VASP (PBEsol with hybrid band edges) predicts that a crystal of WS2 grown at anion share 0.6 and a temperature of 900 °C, with tantalum doping of 10^19 per cm³ has a common logarithm of the number of holes per cubic centimeter of 17.64, an acceptor ionization energy of 0.203 eV and a dopant chemical potential relative to saturation of -0.799 eV.